When Al1 Au1 Y1 (No. 189) is calculated with DFT-r2SCAN, the formation energy from the elements is -0.87 eV atom⁻¹. We ran r2SCAN+rVV10 on Ag3RuCl8 (C222) and found that its formation energy from the elements is -0.70 eV atom⁻¹. When Cu2 La1 Mg4 (No. 136) is calculated with DFT-r2SCAN, the formation energy from the elements is -0.11 eV atom⁻¹. We ran DFT-r2SCAN on Ge1 Ni1 Pt6 (No. 69) and found that its formation energy from the elements is -0.14 eV atom⁻¹. When Co1 Mg1 P2 Ru1 (No. 119) is calculated with DFT-r2SCAN, the formation energy from the elements is -0.61 eV atom⁻¹. When ordered RbI0.625Br0.375 (No. 166) is calculated with r2SCAN+rVV10, the formation energy from the elements is -1.80 eV atom⁻¹. We ran r2SCAN+rVV10 on Ag4 Cu1 Se4 (No. 1) and found that its formation energy from the elements is -0.05 eV atom⁻¹. When B1 Li1 Si2 (No. 137) is calculated with DFT-r2SCAN, the formation energy from the elements is -0.16 eV atom⁻¹. We ran DFT-r2SCAN on Cu2 Li2 Pu1 Se4 (No. 12) and found that its formation energy from the elements is -1.07 eV atom⁻¹. When Mg1 Pd1 Pt1 Sn1 (No. 216) is calculated with DFT-r2SCAN, the formation energy from the elements is -0.68 eV atom⁻¹. We ran DFT-r2SCAN on MnFeP2 (Pmc21) and found that its formation energy from the elements is -0.50 eV atom⁻¹. When Ba1 F7 Fe1 Ni1 (No. 9) is calculated with r2SCAN+U, the formation energy from the elements is -3.03 eV atom⁻¹. When As1 F8 K2 (No. 12) is calculated with DFT-r2SCAN, the formation energy from the elements is -2.45 eV atom⁻¹. When Mn2 O5 P1 (No. 2) is calculated with r2SCAN+U, the formation energy from the elements is -2.29 eV atom⁻¹. When Rb2Li2GeS4 (C2/c) is calculated with r2SCAN+rVV10, the formation energy from the elements is -1.27 eV atom⁻¹. We ran DFT-r2SCAN on Ca2 Sn1 (No. 194) and found that its formation energy from the elements is -0.75 eV atom⁻¹. When Ir2 Ru1 Zn1 (No. 123) is calculated with DFT-r2SCAN, the formation energy from the elements is -0.12 eV atom⁻¹. We ran r2SCAN+rVV10 on Y6Sb2AsSe3 (C2/m) and found that its formation energy from the elements is -1.81 eV atom⁻¹. When CsRbNpF6 (P-31c) is calculated with r2SCAN+U, the formation energy from the elements is -3.56 eV atom⁻¹. When TlTaBr6 (C2/c) is calculated with r2SCAN+rVV10, the formation energy from the elements is -1.05 eV atom⁻¹. When Hf2RhPd (C2/m) is calculated with DFT-r2SCAN, the formation energy from the elements is -0.81 eV atom⁻¹. We ran DFT-r2SCAN on Mg2 Pd1 Y1 (No. 63) and found that its formation energy from the elements is -0.53 eV atom⁻¹. We ran DFT-r2SCAN on CrRh6Ga5 (Cmmm) and found that its formation energy from the elements is -0.67 eV atom⁻¹. We ran DFT-r2SCAN on Co2 Fe5 (No. 139) and found that its formation energy from the elements is -0.09 eV atom⁻¹. We ran DFT-r2SCAN on Ba2 F8 Zn1 (No. 12) and found that its formation energy from the elements is -2.96 eV atom⁻¹. When Co3(SeO3)3·H2O (No. 2) is calculated with r2SCAN+U, the formation energy from the elements is -1.12 eV atom⁻¹. We ran r2SCAN+rVV10 on As1 Na2 Rb1 (No. 59) and found that its formation energy from the elements is -0.50 eV atom⁻¹. When C14H20Co3N22O10 (No. 2) is calculated with r2SCAN+rVV10, the formation energy from the elements is -0.22 eV atom⁻¹. When Na3Rh2PuS6 (C2/m) is calculated with DFT-r2SCAN, the formation energy from the elements is -1.23 eV atom⁻¹. We ran DFT-r2SCAN on Ge2 Pd1 Ru1 Sr1 (No. 119) and found that its formation energy from the elements is -0.65 eV atom⁻¹. We ran r2SCAN+rVV10 on C12H16Br2N2Na2O7S2 (No. 5) and found that its formation energy from the elements is -0.45 eV atom⁻¹. We ran DFT-r2SCAN on C1 Hf1 Se1 Zr1 (No. 164) and found that its formation energy from the elements is -1.35 eV atom⁻¹.